| Formula | Space group | Case | Theory | Result |
|---|---|---|---|---|
| MoWN | #74 | - | DFT-PBEsol | electron-phonon coupling constant λ 0.840; electrons' mean free path at 300 K 2.958 nm |
| GaIn$_5$AsPSb$_4$ | #8 | - | DFT-PBEsol | longitudinal speed of sound in a polycrystal 3.802 km/s; transverse speed of sound in a polycrystal 2.072 km/s; elastic Debye temperature 219.5 K |
| BiSnO$_2$Br | #107 | - | r2SCAN+rVV10 | mean electron effective mass 0.29 m_e |
| Ti$_6$O | #162 | under uniaxial strain of +2% in the [11$\bar{2}$0] direction | DFT (r2SCAN) | density of states within about 0.2 eV of the Fermi level 0.709 states/eV per atom; energy relative to the unstrained cell 3.020 meV/atom; uniaxial stress, positive in tension 3.210 GPa |
| Pt$_3$Hf$_2$ | #139 | - | DFT-PBEsol | computed band gap 0.0 eV |
| Ga$_4$InAlP$_4$Sb$_2$ | #5 | - | PET-OMat-S (machine-learned potential) | volume 25 Å³/atom |
| ordered Cs$_{0.5}$Na$_{0.5}$MgSb$_{0.25}$As$_{0.75}$ | #107 | -2.4% biaxial strain parallel to (001) | B1WC | computed band gap 1.5 eV |
| ZnCu$_2$SiS$_2$Te$_2$ | #5 | +1.5% equibiaxial strain in (001), other strain components zero | hybrid DFT (HSE06) | lowest optical phonon at the zone centre (negative if imaginary) 67.33 cm⁻¹ |